{"formula": "cadmium selenide (CdSe)", "sg": "P6_3/mmc", "measured": "CdSe (P63mc): formation enthalpy = -136 kJ/mol", "xc": "DFT-r2SCAN", "ΔH_f [eV/atom]": -0.6}
{"formula": "SrCoPdGa", "sg": "P2_1/m", "case": "SL with (m, n) = (2, 2)", "xc": "DFT-PBEsol", "magnetization M [μ_B/atom]": 0.2}
{"formula": "Y6HfTiO2", "sg": "Pmma", "case": "SL with (m, n) = (2, 2)", "xc": "MACE-MPA-0 (machine-learned potential)", "bulk modulus K [GPa]": 77}
{"formula": "Ni4AlGaSi2Ge4", "sg": "P1", "case": "SL with (m, n) = (2, 2)", "xc": "DFT-HSE06", "D(E) averaged from about 0.4 eV below to about 0.4 eV above E_F [states/eV per atom]": 0.180}
{"formula": "Zr8Co2IrPt", "sg": "P422", "case": "1 + 1 superlattice", "xc": "PET-OMat-S (machine-learned potential)", "Hill shear modulus [GPa]": 21.32, "aggregate Young's modulus Y (VRH) [GPa]": 60.46, "ν (Hill average)": 0.418, "isotropic aggregate V_P [km s⁻¹]": 4.160, "polycrystalline shear wave velocity [km s⁻¹]": 1.561, "Debye temperature Θ_D from the average sound velocity [K]": 195.8}
{"formula": "Pt2AgIn", "sg": "P4/mmm", "xc": "SCAN", "D(E) averaged from about 0.4 eV below to about 0.4 eV above E_F [states/eV per atom]": 0.267}
{"formula": "Al2SbAs", "sg": "P-6m2", "case": "SL with (m, n) = (1, 1)", "xc": "DFT-PBEsol", "ΔH_f [eV/atom]": -0.1}
{"formula": "rutile vanadium dioxide", "xc": "WC", "magnetization M [μ_B/atom]": 0.3}
{"formula": "ZrNbVMn", "sg": "P4/mmm", "case": "SL with (m, n) = (1, 1)", "xc": "RPA@r²SCAN", "ΔH_f [eV/atom]": 0.0}
{"formula": "HgInGaS4", "sg": "I-4", "case": "SL with (m, n) = (1, 1)", "xc": "PET-OMat-S (machine-learned potential)", "cell volume per atom [Å³ per atom]": 26}
{"formula": "NiAgIn4", "sg": "P4/nbm", "case": "SL with (m, n) = (1, 1)", "xc": "vdW-DF3-opt1", "D(E) averaged from about 0.4 eV below to about 0.4 eV above E_F [states/eV per atom]": 0.462}
{"formula": "CaPbCu4O6", "sg": "Pmm2", "case": "SL with (m, n) = (1, 1)", "xc": "DFT (LDA)", "D(E) averaged from about 0.4 eV below to about 0.4 eV above E_F [states/eV per atom]": 0.315}